Calculated properties

Crystal, Symmetry, Case, Functional, Remark, Result
double perovskite Cs2NaSbCl6, Fm-3m, "neutral Cl vacancy, 40-atom cell", PBEsol, -, total magnetization of the cell 1 Bohr magnetons; largest local magnetic moment (spin contribution) 0.354 Bohr magnetons
Heusler MnCo2Si, Fm-3m, "As substituting for Si, 1 in 8", LDA, doubtful: the smearing may have much effect on the result, total magnetization of the cell 40.19 Bohr magnetons
ordered Hg0.25Zn0.75S, "Pmn2_1, orthorhombic", "Cu at the Zn position (Cu_Zn) (site 1 of 2), 1 in 12", LDA, "doubtful: the moment doesn't fit the electron count, so bands are partly filled on this k-mesh", total magnetization of the cell 0.844 Bohr magnetons; largest local magnetic moment (spin contribution) 0.254 Bohr magnetons
ordered AlP0.25As0.75, "I-42m, tetragonal", "Ge at the P position (Ge_P), 1 in 5", PBEsol+D3(BJ), doubtful, total magnetization of the cell 0.000 Bohr magnetons; largest local magnetic moment (spin contribution) 0.000 Bohr magnetons
Ba3InS4Cl, "I4/mcm, tetragonal", "neutral vacant In site (Va_In), 36-atom cell", r²SCAN, -, total magnetization of the cell 1 Bohr magnetons; largest local magnetic moment (spin contribution) 0.428 Bohr magnetons
CoC6N6H3, "P-31m, trigonal", "neutral Li in an interstitial position (Li_i), 32-atom cell", PBEsol, -, total magnetization of the cell 1 Bohr magnetons; largest local magnetic moment (spin contribution) 0.683 Bohr magnetons
2H-WS2, -, "Ba at the W position (Ba_W), 1 in 8", r2SCAN+rVV10, "doubtful: the moment doesn't fit the electron count, so bands are partly filled on this k-mesh", total magnetization of the cell 3.187 Bohr magnetons; largest local magnetic moment (spin contribution) 0.395 Bohr magnetons
ScBi2InO6, "R3, rhombohedral", "Cd at the Sc position (Cd_Sc), 25% Cd", LAK, -, total magnetization of the cell 1 Bohr magnetons; largest local magnetic moment (spin contribution) 0.179 Bohr magnetons
wurtzite ZnO, P63mc, "Na substituting for Zn, 1 in 18", DD-r2SCANH, doubtful, total magnetization of the cell 0.250 Bohr magnetons; largest local magnetic moment (spin contribution) 0.030 Bohr magnetons
LaLuNb2O8, P2, "Cl substituting for O (site 1 of 4), 1 in 16", HSE06, -, total magnetization of the cell 1 Bohr magnetons; largest local magnetic moment (spin contribution) 0.452 Bohr magnetons
Be2CuGaSe4, "I-42m, tetragonal", "Co at the Cu position (Co_Cu), 1 in 4", MS-PBEl, -, total magnetization of the cell 1.998 Bohr magnetons; largest local magnetic moment (spin contribution) 1.812 Bohr magnetons
Cs2Na3LiAs2, Pm, "Pb substituting for Na (next to 3 As, 1 Li and 2 Na), 1 in 12", r2SCAN+rVV10, "doubtful: the moment doesn't fit the electron count, so bands are partly filled on this k-mesh", total magnetization of the cell 0.750 Bohr magnetons; largest local magnetic moment (spin contribution) 0.140 Bohr magnetons
Mn2NiO8, -, "Tc at the Mn position (Tc_Mn) in a sheet, 1 in 6", r2SCAN+rVV10, -, total magnetization of the cell 6 Bohr magnetons; largest local magnetic moment (spin contribution) 1.517 Bohr magnetons
MgCoF5, "C2/c, monoclinic", "neutral vacant Mg site (Va_Mg), 28-atom cell", r2SCAN+rVV10, not the ground state, total magnetization of the cell 16 Bohr magnetons; largest local magnetic moment (spin contribution) 3.343 Bohr magnetons
ordered Ba0.5Ca0.5AgAs, "P-3m1, trigonal", "Pb at the Ag position (Pb_Ag), 1 in 8", r²SCAN, "doubtful: the moment doesn't fit the electron count, so bands are partly filled on this k-mesh", total magnetization of the cell 0.748 Bohr magnetons; largest local magnetic moment (spin contribution) 0.123 Bohr magnetons
Rb2CN2, "C2/m, monoclinic", "Al at the C position (Al_C), 1 in 7", MS0, -, total magnetization of the cell 1 Bohr magnetons; largest local magnetic moment (spin contribution) 0.362 Bohr magnetons
Na2Li2RuO4, "C2/m, monoclinic", "Ni at the Li position (Ni_Li), 1 in 6", r2SCAN+rVV10, not the ground state, total magnetization of the cell 7 Bohr magnetons; largest local magnetic moment (spin contribution) 1.342 Bohr magnetons
delafossite CuGaO2, "R-3m, rhombohedral", "Re at the Ga position (Re_Ga), 25% Re", AM05, "doubtful: the moment doesn't fit the electron count, so bands are partly filled on this k-mesh", total magnetization of the cell 2.141 Bohr magnetons; largest local magnetic moment (spin contribution) 1.629 Bohr magnetons
K2NaCrF6, Fm-3m, "Sn substituting for Cr, 1 in 4", PBEsol, -, total magnetization of the cell 10 Bohr magnetons; largest local magnetic moment (spin contribution) 2.496 Bohr magnetons
Mg2CuGaS4, "I-42m, tetragonal", "P at the S position (P_S), 1 in 16", LDA, -, total magnetization of the cell 0.973 Bohr magnetons; largest local magnetic moment (spin contribution) 0.393 Bohr magnetons
wurtzite ZnS, -, "Re at the Zn position (Re_Zn), 1 in 24", r2SCAN+D3(BJ), -, total magnetization of the cell 1 Bohr magnetons; largest local magnetic moment (spin contribution) 0.457 Bohr magnetons
CsK2ScP2O8, P-3m1, "neutral P interstitial, 28-atom cell", r2SCAN+rVV10, -, total magnetization of the cell 1 Bohr magnetons; largest local magnetic moment (spin contribution) 0.181 Bohr magnetons
Rb2Mn3Se4, "Ibam, orthorhombic", "neutral Rb self-interstitial (Rb_i), 36-atom cell", HLE16, not the ground state, total magnetization of the cell 59 Bohr magnetons; largest local magnetic moment (spin contribution) 4.557 Bohr magnetons
InMoO4F, "C2/m, monoclinic", "As at the O position (As_O) (site 3 of 3), 1 in 16", rMS-RPBEl, -, total magnetization of the cell 1 Bohr magnetons; largest local magnetic moment (spin contribution) 0.357 Bohr magnetons